First-principles data

(0001) face of bare titanium, ordered monolayer of the carboxylic acid C11H5F17O2 (R-COOH → RCOO* + ½ H2, R = 1H,1H,2H,2H-perfluorodecyl) by rev-vdW-DF2 (remark: not checked against measurements; r2SCAN+rVV10's magnetism here may be an artefact; a small difference, which magnifies errors; at one density or more, a carboxylate has bent over, and binds through its carbon too; at one density or more, without spin, though the layer may be magnetic) => grafting energy per additional molecule between grafting densities of 2.25 and 2.69 nm⁻² (negative = favourable) -5.7 eV, grafting energy per additional molecule between grafting densities of 2.69 and 3.37 nm⁻² (negative = favourable) -5.4 eV
bare CoSi2(111), ending in a Si-Co-Si trilayer, ordered monolayer of the phosphonic acid C12H27O3P (R-PO(OH)2 → RPO3H* + ½ H2, R = dodecyl) by BEEF-vdW on rev-vdW-DF2 geometries (remark: not checked against measurements; a small difference, which magnifies errors; at one density or more, a proton has passed between the heads, so the equation gives their average form; at one density or more, includes a rearrangement of the surface) => grafting energy per additional molecule between grafting densities of 3.28 and 4.10 nm⁻² (negative = favourable) -2.5 eV
(111) face of bare gold, ordered monolayer of the sulfonic acid C18H38O3S (R-SO3H → RSO3* + ½ H2, R = octadecyl) by BEEF-vdW on rev-vdW-DF2 geometries (remark: not checked against measurements; without the herringbone reconstruction; a small difference, which magnifies errors) => grafting energy per additional molecule between grafting densities of 3.43 and 3.92 nm⁻² (negative = favourable) 0.4 eV, grafting energy per additional molecule between grafting densities of 3.92 and 4.58 nm⁻² (negative = favourable) -1.3 eV
(111) face of bare rhodium, ordered monolayer of the phosphonic acid C18H39O3P (R-PO(OH)2 → RPO3H* + ½ H2, R = octadecyl) by r2SCAN+rVV10 on rev-vdW-DF2 geometries (remark: not checked against measurements; a small difference, which magnifies errors) => grafting energy per additional molecule between grafting densities of 3.22 and 4.02 nm⁻² (negative = favourable) -3.9 eV, grafting energy per additional molecule between grafting densities of 4.02 and 4.60 nm⁻² (negative = favourable) -2.9 eV
bare (110)-oriented RuO2 surface, ordered monolayer of the sulfonic acid C6H6O3S (R-SO3H → RSO3* + H*, R = phenyl, H* on a surface anion) by r2SCAN+rVV10 on rev-vdW-DF2 geometries (remark: not checked against measurements; r2SCAN+rVV10's magnetism here may be an artefact; a small difference, which magnifies errors; at one density or more, without spin, though the layer may be magnetic) => grafting energy per additional molecule between grafting densities of 2.55 and 3.40 nm⁻² (negative = favourable) -1.5 eV
(111) face of bare platinum, ordered monolayer of the phosphonic acid C11H25O4P (R-PO(OH)2 → RPO3H* + ½ H2, R = 11-hydroxyundecyl) by optB88-vdW on rev-vdW-DF2 geometries (remark: not checked against measurements; a small difference, which magnifies errors) => grafting energy per additional molecule between grafting densities of 3.75 and 4.28 nm⁻² (negative = favourable) -2.0 eV
bare (110)-oriented RuAl surface, ordered monolayer of the thiol C7H8S (R-SH → RS* + ½ H2, R = benzyl) by r2SCAN+rVV10 on rev-vdW-DF2 geometries (remark: not checked against measurements; r2SCAN+rVV10's magnetism here may be an artefact; a small difference, which magnifies errors; at one density or more, a ring has leant over, and binds through its carbons) => grafting energy per additional molecule between grafting densities of 3.19 and 3.99 nm⁻² (negative = favourable) -1.6 eV
bare (10-10)-oriented AlN surface, ordered monolayer of the thiol C4H10S (R-SH → RS* + H*, R = butyl, H* on a surface anion) by BEEF-vdW on rev-vdW-DF2 geometries (remark: not checked against measurements; a small difference, which magnifies errors) => grafting energy per additional molecule between grafting densities of 2.59 and 3.24 nm⁻² (negative = favourable) -3.2 eV, grafting energy per additional molecule between grafting densities of 3.24 and 4.32 nm⁻² (negative = favourable) -2.7 eV
bare (10-10)-oriented GaN surface, ordered monolayer of the alcohol C10H5F17O (R-OH → RO* + H*, R = 1H,1H,2H,2H-perfluorodecyl, H* on a surface anion) by r2SCAN+rVV10 on rev-vdW-DF2 geometries (remark: not checked against measurements; a small difference, which magnifies errors) => grafting energy per additional molecule between grafting densities of 2.03 and 2.43 nm⁻² (negative = favourable) -2.8 eV, grafting energy per additional molecule between grafting densities of 2.43 and 3.04 nm⁻² (negative = favourable) -3.4 eV
adsorbate-free β-phase Ga2O3(010), ordered monolayer of the thiol C18H38S (R-SH → RS* + H*, R = octadecyl, H* on a surface anion) by BEEF-vdW on rev-vdW-DF2 geometries (remark: not checked against measurements; the uncoated surface has a lower, rebuilt form; a small difference, which magnifies errors; at one density or more, includes a rearrangement of the surface) => grafting energy per additional molecule between grafting densities of 1.46 and 2.91 nm⁻² (negative = favourable) -2.5 eV
bare (110)-oriented NiAl surface, ordered monolayer of the sulfonic acid C8H18O3S (R-SO3H → RSO3* + ½ H2, R = octyl) by BEEF-vdW on rev-vdW-DF2 geometries (remark: not checked against measurements; a small difference, which magnifies errors) => grafting energy per additional molecule between grafting densities of 3.46 and 4.33 nm⁻² (negative = favourable) -2.1 eV
bare (100)-oriented TiC surface, ordered monolayer of the carboxylic acid C9H18O2 (R-COOH → RCOO* + ½ H2, R = octyl) by BEEF-vdW on rev-vdW-DF2 geometries (remark: not checked against measurements; a small difference, which magnifies errors) => grafting energy per additional molecule between grafting densities of 3.57 and 4.29 nm⁻² (negative = favourable) -1.5 eV, grafting energy per additional molecule between grafting densities of 4.29 and 5.36 nm⁻² (negative = favourable) 0.0 eV
(100) face of bare copper, ordered monolayer of the carboxylic acid C13H10O2 (R-COOH → RCOO* + ½ H2, R = biphenyl-4-yl) by r2SCAN+rVV10 on rev-vdW-DF2 geometries (remark: not checked against measurements; a small difference, which magnifies errors) => grafting energy per additional molecule between grafting densities of 3.94 and 4.51 nm⁻² (negative = favourable) -2.1 eV, grafting energy per additional molecule between grafting densities of 4.51 and 5.26 nm⁻² (negative = favourable) -1.5 eV
(110) face of bare tantalum, ordered monolayer of the phosphonic acid C4H11O3P (R-PO(OH)2 → RPO3* + H2, R = butyl) by BEEF-vdW on rev-vdW-DF2 geometries (remark: not checked against measurements; a small difference, which magnifies errors) => grafting energy per additional molecule between grafting densities of 3.72 and 4.35 nm⁻² (negative = favourable) -3.0 eV, grafting energy per additional molecule between grafting densities of 4.35 and 5.21 nm⁻² (negative = favourable) -0.2 eV
(111) face of bare nickel, ordered monolayer of the sulfonic acid C6H6O3S (R-SO3H → RSO3* + ½ H2, R = phenyl) by rev-vdW-DF2 (remark: not checked against measurements; a small difference, which magnifies errors) => grafting energy per additional molecule between grafting densities of 3.21 and 3.85 nm⁻² (negative = favourable) -1.2 eV, grafting energy per additional molecule between grafting densities of 3.85 and 4.81 nm⁻² (negative = favourable) -1.2 eV
rutile TiO2, clean (110) surface, ordered monolayer of the amine C10H6F17N (R-NH2 → RNH2*, R = 1H,1H,2H,2H-perfluorodecyl) by rev-vdW-DF2 (remark: not checked against measurements; sensitive to the slab's thickness; a small difference, which magnifies errors) => grafting energy per additional molecule between grafting densities of 2.09 and 2.61 nm⁻² (negative = favourable) -2.0 eV, grafting energy per additional molecule between grafting densities of 2.61 and 3.49 nm⁻² (negative = favourable) -1.2 eV
bare wurtzite ZnO(10-10), ordered monolayer of the alcohol C8H18O (R-OH → RO* + H*, R = octyl, H* on a surface anion) by BEEF-vdW on rev-vdW-DF2 geometries (remark: not checked against measurements; a small difference, which magnifies errors; at one density or more, protons moved, so the layer isn't quite the equation's product) => grafting energy per additional molecule between grafting densities of 2.98 and 3.98 nm⁻² (negative = favourable) -1.6 eV, grafting energy per additional molecule between grafting densities of 3.98 and 4.47 nm⁻² (negative = favourable) -1.2 eV
clean alpha-Al2O3 (1-102), ordered monolayer of the alcohol C18H38O (R-OH → RO* + H*, R = octadecyl, H* on a surface anion) by rev-vdW-DF2 (remark: not checked against measurements; a small difference, which magnifies errors) => grafting energy per additional molecule between grafting densities of 2.74 and 4.11 nm⁻² (negative = favourable) -3.6 eV
bare (100)-oriented ZrN surface, ordered monolayer of the carboxylic acid C19H38O2 (R-COOH → RCOO* + ½ H2, R = octadecyl) by rev-vdW-DF2 (remark: not checked against measurements; a small difference, which magnifies errors) => grafting energy per additional molecule between grafting densities of 3.18 and 3.82 nm⁻² (negative = favourable) -5.0 eV, grafting energy per additional molecule between grafting densities of 3.82 and 4.77 nm⁻² (negative = favourable) -4.0 eV
diamond(111) with each outermost C atom bearing one H, ordered monolayer of the alkene C8H8 (C-H* + R-CH=CH2 → C-CH2CH2R*, R = phenyl) by optB88-vdW on rev-vdW-DF2 geometries (remark: not checked against measurements; a small difference, which magnifies errors) => grafting energy per additional molecule between grafting densities of 3.65 and 4.56 nm⁻² (negative = favourable) -1.4 eV, grafting energy per additional molecule between grafting densities of 4.56 and 5.21 nm⁻² (negative = favourable) 2.5 eV
hydroxylated monoclinic HfO2(-111) with 2.3 terminal and 2.3 bridging OH per nm², ordered monolayer of the silanetriol C8H20O3Si (O-H* + R-Si(OH)3 → O-Si(OH)2R* + H2O, R = octyl) by BEEF-vdW on rev-vdW-DF2 geometries (remark: not checked against measurements; the silanes aren't cross-linked; a small difference, which magnifies errors; at one density or more, protons moved, so the layer isn't quite the equation's product; at one density or more, includes a rearrangement of the surface) => grafting energy per additional molecule between grafting densities of 2.29 and 4.58 nm⁻² (negative = favourable) -0.4 eV
(10-10) face of bare ruthenium, ordered monolayer of the amine C6H7N (R-NH2 → RNH2*, R = phenyl) by BEEF-vdW on rev-vdW-DF2 geometries (remark: not checked against measurements; a small difference, which magnifies errors; at one density or more, a ring has leant over, and binds through its carbons) => grafting energy per additional molecule between grafting densities of 3.49 and 4.36 nm⁻² (negative = favourable) -1.0 eV
(0001) plane of low quartz (α-SiO2) with a silanol number of 9.7 OH/nm² (all geminal), ordered monolayer of the aminosilane C10H12F5NSi (O-H* + R-SiMe2(NMe2) → O-SiMe2R* + HNMe2, R = pentafluorophenyl) by r2SCAN+rVV10 on rev-vdW-DF2 geometries (remark: not checked against measurements; a small difference, which magnifies errors; at one density or more, includes a rearrangement of the surface) => grafting energy per additional molecule between grafting densities of 2.44 and 3.25 nm⁻² (negative = favourable) 0.8 eV
bare (100)-oriented MgO surface, ordered monolayer of the sulfonic acid C18H38O3S (R-SO3H → RSO3* + H*, R = octadecyl, H* on a surface anion) by rev-vdW-DF2 (remark: not checked against measurements; a small difference, which magnifies errors) => grafting energy per additional molecule between grafting densities of 3.25 and 3.79 nm⁻² (negative = favourable) -1.5 eV, grafting energy per additional molecule between grafting densities of 3.79 and 4.55 nm⁻² (negative = favourable) -4.9 eV
bare rutile SnO2(110), ordered monolayer of the phosphonic acid C2H7O3P (R-PO(OH)2 → RPO3H* + H*, R = ethyl, H* on a surface anion) by optB88-vdW on rev-vdW-DF2 geometries (remark: not checked against measurements; sensitive to the slab's thickness; a small difference, which magnifies errors; at one density or more, a proton has passed between the heads, so the equation gives their average form; at one density or more, protons moved, so the layer isn't quite the equation's product) => grafting energy per additional molecule between grafting densities of 2.33 and 3.11 nm⁻² (negative = favourable) -2.2 eV
(111) face of bare silver, ordered monolayer of the carboxylic acid C8H8O2 (R-COOH → RCOO* + ½ H2, R = benzyl) by rev-vdW-DF2 (remark: not checked against measurements; a small difference, which magnifies errors) => grafting energy per additional molecule between grafting densities of 3.47 and 3.97 nm⁻² (negative = favourable) -0.3 eV, grafting energy per additional molecule between grafting densities of 3.97 and 4.63 nm⁻² (negative = favourable) -0.6 eV
rutile GeO2, clean (110) surface, ordered monolayer of the sulfonic acid C6H6O3S (R-SO3H → RSO3* + H*, R = phenyl, H* on a surface anion) by BEEF-vdW on rev-vdW-DF2 geometries (remark: not checked against measurements; sensitive to the slab's thickness; a small difference, which magnifies errors) => grafting energy per additional molecule between grafting densities of 2.80 and 3.74 nm⁻² (negative = favourable) -0.6 eV
bare tetragonal SrTiO3(001), SrO-ended, ordered monolayer of the sulfonic acid C6H6O3S (R-SO3H → RSO3* + H*, R = phenyl, H* on a surface anion) by r2SCAN+rVV10 on rev-vdW-DF2 geometries (remark: not checked against measurements; a small difference, which magnifies errors; at one density or more, includes a rearrangement of the surface) => grafting energy per additional molecule between grafting densities of 3.30 and 4.95 nm⁻² (negative = favourable) -2.2 eV
(111) face of bare aluminum, ordered monolayer of the thiol C12H26S (R-SH → RS* + ½ H2, R = dodecyl) by BEEF-vdW on rev-vdW-DF2 geometries (remark: not checked against measurements; a thicker slab binds a little more weakly; a small difference, which magnifies errors) => grafting energy per additional molecule between grafting densities of 3.63 and 4.15 nm⁻² (negative = favourable) -1.5 eV, grafting energy per additional molecule between grafting densities of 4.15 and 4.84 nm⁻² (negative = favourable) -0.3 eV
β-Si3N4(0001) with 6.0 OH and 6.0 NH per nm², ordered monolayer of the silanetriol C11H27NO3Si (O-H* + R-Si(OH)3 → O-Si(OH)2R* + H2O, R = 11-aminoundecyl) by rev-vdW-DF2 (remark: not checked against measurements; the silanes aren't cross-linked; the uncoated surface has a lower, rebuilt form; a small difference, which magnifies errors) => grafting energy per additional molecule between grafting densities of 2.00 and 4.00 nm⁻² (negative = favourable) -1.1 eV
bare TiN(100), ordered monolayer of the amine C4H11N (R-NH2 → RNH2*, R = butyl) by rev-vdW-DF2 (remark: not checked against measurements; a small difference, which magnifies errors) => grafting energy per additional molecule between grafting densities of 3.20 and 3.74 nm⁻² (negative = favourable) -0.6 eV, grafting energy per additional molecule between grafting densities of 3.74 and 4.48 nm⁻² (negative = favourable) -0.9 eV
(110) face of bare molybdenum, ordered monolayer of the phosphonic acid C6H2F5O3P (R-PO(OH)2 → RPO3H* + ½ H2, R = pentafluorophenyl) by rev-vdW-DF2 (remark: not checked against measurements; a small difference, which magnifies errors) => grafting energy per additional molecule between grafting densities of 2.86 and 3.58 nm⁻² (negative = favourable) -3.6 eV, grafting energy per additional molecule between grafting densities of 3.58 and 4.09 nm⁻² (negative = favourable) -4.1 eV